Within LDA, polar orthorhombic (Pca21) HfO2 with Te on 6.25% of the cation sites (stress-free, one quasi-random Hf30Te2O64 cell, single domain, axis 1 the long one and 3 along the polarization as counted from fluorite) (remark: not checked against measurements) is found to have a C44 of 95 GPa, a C55 of 100 GPa and a C66 of 136 GPa. the aqueous conversion of [Ta(C2H4NO2)(OH)4] (distorted octahedral, singlet, ligand bound by 1 O on N and 1 carbonyl O, protonated at amide N) to [TaO(C2H4NO2)(OH)2(H2O)] (octahedral, singlet, ligand bound by 1 O on N and 1 carbonyl O, protonated at amide N) (balanced by liquid water; ligand, in any protonation state: acetohydroxamate) was studied in LC-ωPBE-D3(BJ)/SMD//B3LYP-D4 with no outer waters (remark: not checked against measurements), where its change in standard Gibbs free energy at 25 °C equals 6.3 kJ mol⁻¹. Within HSE06 + Boltzmann transport with a constant mean free path, In2Au2Ba in Pnma (structure optimized with r2SCAN, axes chosen so that c > a > b) (remark: the same calculation in r2SCAN missed its lab check; so anisotropic that a polycrystal's value can lie far from the mean) is found to have an ordinary low-field Hall coefficient R_H for B ∥ a at 295 K (negative for electrons) of 0.567 ×10⁻¹⁰ m³/C, an ordinary Hall coefficient R_0 at 295 K in a weak field parallel to b (negative for electron-like carriers) of 6.02 ×10⁻¹⁰ m³/C, a weak-field ordinary Hall constant at 295 K for a c-axis field (positive if hole-like) of 2.15 ×10⁻¹⁰ m³/C and a directionally averaged low-field Hall coefficient R_0 at T = 295 K of 2.91 ×10⁻¹⁰ m³/C. Within r2SCAN, a Ga atom (bonded to 4 O; 3.50 Å from the defect) at interstitial H (charge -1; as a hydroxyl; nearest metals In at 2.5 Å, In at 2.5 Å, In at 2.8 Å, Zn at 2.8 Å and In at 3.0 Å) in amorphous InGaZnO4 (cooled at 270 K/ps) (remark: such values missed their lab check; a learned potential made the glass; metals trap two of the electrons, and in HSE06 such forms are almost never as stable as charge +1) is found to have a ⁷¹Ga quadrupolar coupling constant C_Q of 27.6 MHz and an asymmetry η_Q of the quadrupole coupling tensor of 0.43. Within r²SCAN + Boltzmann transport with electron-phonon scattering, face-centered cubic lithium is found to have a ρ_ph(295 K) of 8.76 μΩ-cm and an EMFP at 295 K (ρλ product / phonon-limited resistivity) of 11.0 nm. Cu migration by the vacancy mechanism in TiAlN2 in I41/amd (an ordered alloy, on N's site, paired with a vacancy of N) was studied in RPBE on r²SCAN geometries (remark: the same calculation in r2SCAN missed its lab check), where its diffusion activation energy at constant vacancy concentration equals 2.40 eV. Within r²SCAN-D4//ωB97X-D3(BJ), the gas-phase dissociative ionization e⁻ + ReO3Me → ReO2Me⁺ + O + 2 e⁻ (remark: not checked against measurements) is found to have a thermochemical onset at 0 K of 15.63 eV. Within r2SCAN, a W atom (bonded to 1 O at 2.48 Å, 1 Si at 2.53 Å and 9 W at 2.74 to 3.27 Å; in the electrode's outer plane) in a stack of amorphous SiO2 layer between (110)-oriented tungsten electrodes with an additional 1.8 oxygen atoms per square nanometre (remark: one small model of the interface; the stack has a lower, rebuilt form) is found to have a ground-state net Bader charge on the tungsten atom of 0.19 e. Within r2SCAN, an O atom (bonded to 1 In and 3 Zn; 3.54 Å from the defect) at interstitial H (charge +1; as a hydroxyl; nearest metals In at 2.6 Å, In at 2.6 Å, In at 2.7 Å, In at 2.8 Å and Zn at 3.5 Å) in amorphous In-Ga-Zn oxide (In:Ga:Zn = 5:1:6) (remark: not checked against measurements; a learned potential made the glass; includes a lasting rearrangement of the glass; without the cell's charged background, about 0.2 eV higher per unit of positive charge; with the core hole its sign may differ) is found to have an initial-state ΔBE(O 1s) vs. the O mean in the defect-free film of 0.51 eV and an initial-state O 1s core-level binding energy shift relative to the same atom in the defect-free structure of 0.01 eV. A Ga atom (with a share of the trapped electrons; neighbours O at 1.88, 1.89 and 1.92 Å; nearest metal Ga at 2.41 Å; 4.38 Å from the defect) at interstitial H (charge -1; as a hydroxyl; nearest metals Ga at 2.5 Å, Ga at 2.5 Å, Zn at 2.9 Å, Ga at 3.0 Å and Ga at 3.2 Å) in amorphous Ga-Zn oxide (Ga:Zn = 2:1) was studied in HSE06 on r²SCAN geometries (remark: such values missed their lab check; a learned potential made the glass; metals trap two of the electrons, and in HSE06 such forms are almost never as stable as charge +1; includes a lasting rearrangement of the glass), where its ⁷¹Ga quadrupolar coupling constant C_Q equals -22.2 MHz and its asymmetry η_Q of the quadrupole coupling tensor equals 0.28. Si on the Al site in α-alumina in R-3c (charge state -1) was studied in HSE06, where its Si self-force constant along the softest principal axis equals 9.4 eV/Å², its on-site force constant of Si along the intermediate principal axis equals 13.9 eV/Å² and its largest eigenvalue of the on-site force-constant matrix of Si equals 15.8 eV/Å². zinc blende GaN with Mg on 16.7% of the cation sites and Nb on 8.33% of the cation sites (stress-free, one quasi-random Ga36Mg8Nb4N48 cell) was studied in LDA (remark: not checked against measurements), where its lattice parameter a equals 4.521 Å. Within DD-RSH-CAM, a Zn interstitial defect in 2H-tungsten diselenide in P6_3/mmc (remark: a lower state may be missing; this method missed its lab check) is found to have a (2+/+) CTL above the VBM of 0.53 eV, a (2+/+) CTL below the CBM of 0.97 eV, a (+/0) CTL above the VBM of 0.88 eV and a (+/0) CTL below the CBM of 0.63 eV. Within ωB97X-D3(BJ), gaseous MoCpCl⁺ (quartet, cation of: chloro(cyclopentadienyl)molybdenum) is found to have a Hirshfeld charge on Mo of 0.76 e, a total Hirshfeld charge of the cyclopentadienyl group of 0.36 e, a Hirshfeld charge on Cl of -0.12 e, a Hirshfeld spin density on Mo of 2.73, a Hirshfeld spin on Cp of 0.21 and a Hirshfeld spin density on Cl of 0.05. Within r2SCAN, polar o-ZrO2 with 6.25% of the cations replaced by Ge ((001) film, -3% biaxial strain, Zr30Ge2O64 SQS cell, homogeneous polarization switching via Pbcm with O crossing the cation planes) (remark: the same calculation in r2SCAN+rVV10 missed its lab check; real films switch at far lower fields) is found to have a forward-switching intrinsic E_c, from the steepest gradient of the energy–polarization path of 11.9 MV/cm and a backward intrinsic coercive field (maximum-slope estimate from the switching path) of 11.9 MV/cm. Within scalar-relativistic Hartree-Fock, an isolated pair of neutral F and Xe atoms (lowest electronic state found, head-on collision, by centre-of-mass energy) (remark: not checked against measurements) is found to have a turning-point distance for a collision energy of 3000 eV of 0.3243 Å.